| crystal | symmetry | method | result |
|---|---|---|---|
| TaNbP₂ | Pc | PBEsol | volumetric mass density 8.993 g/cm^3; average nearest-neighbour interatomic distance 2.513 Å; unit-cell parameter a 4.688 Å; lattice parameter b 4.688 Å; c 6.111 Å; lattice parameter β (conventional cell) 112.5 ° |
| Ga₂BAs₃ | Cmc2₁ | PBEsol | volumetric mass density 5.364 g/cm^3; average nearest-neighbour interatomic distance 2.204 Å; unit-cell parameter a 11.38 Å; lattice parameter b 6.567 Å; c 6.212 Å; average bond length from B to its 4 closest atoms 2.095 Å |